DFT results

Calculations on a (010)-oriented InGaAl2P2Sb2 surface (space group Cm) (6.2 Å slab) with DFT (PBEsol) yield an electron affinity of 4.51 eV.
Calculations on Cd substituting for Li in KLiSO4 (space group P31c) (1 in 6) with DFT-LDA yield a calculated largest gap near EF of 2.489 eV and a calculated energy gap between occupied and unoccupied states of 0.382 eV.
With HSE06 hybrid DFT, we obtain for a (10-10) film of ScAuSn (about 8 Å thick (on the ordered crystal's own axes)) a calculated band gap of 0.00 eV.
Calculations on the (110) surface of Pd5Ni (space group P4/mmm) (5.8 Å film) with BEEF-vdW yield a calculated band gap of 0.00 eV.
Calculations on substitutional Mg on the Al site in Ga2AlAsSb2 (space group Cm) (1/6 substitution) with HSE06 hybrid DFT yield a calculated largest gap near EF of 0.841 eV and a calculated energy gap between occupied and unoccupied states of 0.000 eV.
With r2SCAN meta-GGA, we obtain for substitutional Ga on the Ge site (site 1 of 2) in Fe2AlGe (space group Pm-3m) (1/8 substitution) (remark: doubtful: the cells may be in different spin or electronic states, so their differences needn't come from the stated change) an a-axis lattice constant of 5.710 Å, a ⟨dNN⟩ (dopant site, 8-fold coordination) of 2.472 Å and a relative change in volume per atom of 1.919 %.
With HSE06+D3, we obtain for an isolated sheet of LaHCl2 (space group R3m) (layer number N = 1) a cleaving energy of 0.16 J m⁻².
With MACE-MPA-0 (machine-learned potential), we obtain for CuNiV2O7 (space group Cc) a B0 of 60 GPa.
With HSE06 hybrid DFT, we obtain for substitutional Si on the Sb site in Ca3InNSb2 (space group Immm) (1/10 substitution) a mean density of states in a window of roughly ±0.4 eV centred on EF of 0.219 states/eV per atom.
Calculations on La5AgZn4 (space group P4/mmm) with PET-OMat-S (machine-learned potential) (remark: without LO-TO splitting) yield a maximum zone-center phonon frequency (no LO-TO splitting) of 115 1/cm.
With PET-OMat-S (machine-learned potential), we obtain for Zr6AuAg (space group I4/mmm) a volume per atom of 21.7 A^3/atom.
Calculations on substitutional N on the Te site (3-fold site) in Mo3Te4 (space group R-3) (1/16 substitution) with r2SCAN meta-GGA yield an a-axis lattice constant of 10.37 Å, a unit-cell edge length c of 11.97 Å, a ⟨dNN⟩ (dopant site, 3-fold coordination) of 1.934 Å and a relative change in volume per atom of 0.053 %.
Calculations on substitutional As on the Se site (site 3 of 7) in In2Ga6Se7S (space group P3m1) (1/21 substitution) with DFT-LDA (remark: doubtful: it includes the strain energy of another functional's geometry) yield an energy of substitution of 1.42 eV.
Calculations on La4CoSb2 (space group Cmmm) with DFT (PBEsol) yield a density of 7.188 g/cm3, an avg. NN distance rNN of 2.851 Å, an a-axis lattice constant of 5.094 Å, a length of lattice vector b of 16.33 Å, a unit-cell edge length c of 4.766 Å and a Sb–neighbour distance averaged over the 16 closest atoms of 3.792 Å.
With PET-OMat-S (machine-learned potential), we obtain for a neutral Al vacancy (site 1 of 4) in Al4PAs3 (space group R3m) (32-atom cell, from the pure elements) a formation energy E_f of 4.59 eV.
Calculations on the (100) surface of HfPt2 (space group I4/mmm) (8.6 Å film) with DFT (PBEsol) yield a calculated band gap of 0.00 eV.